Calculated properties

Within PBE+D3(BJ), Sn2CS2 (I4/mmm, No. 139) is found to have a density of states within about 0.2 eV of the Fermi energy of 0.281 states/eV per atom.
Within AM05, the Mn-Fe compound MnFe3 (P2/m, No. 10) is found to have a density of states within about 0.2 eV of the Fermi energy of 1.065 states/eV per atom, a Fermi-surface average of vF of 2.514 10⁵ m/s, a spin polarization P close to the Fermi level of 43.28 % and a largest local spin magnetic moment μ_spin of 2.175 Bohr magnetons.
RbO3Cl (R3m) was studied in PBEsol, where its elastic constant C33 equals 11.63 GPa, its elastic constant C44 equals 10.71 GPa, its ν_VRH equals 0.251, its longitudinal wave velocity of the polycrystalline aggregate equals 2.852 km s⁻¹, its transverse acoustic velocity vT in polycrystalline form equals 1.645 km s⁻¹ and its elastic Debye temperature θD equals 209.2 K.
Rb2Se3 (rubidium selenide) (Cmc2_1, No. 36) (uniaxial strain ε = -0.75% along [010]) was studied in RPBE, where its harmonic mean of the directional hole effective masses equals 1.454 m₀.